1T-VSe2, -2% uniaxial strain parallel to [0001] / DFT-LDA / net spin moment 0.0 μB per atom
Fe2InB2 [No. 65] / rMS-RPBEl (remark: not the ground state) / net spin moment 0.5 μB per atom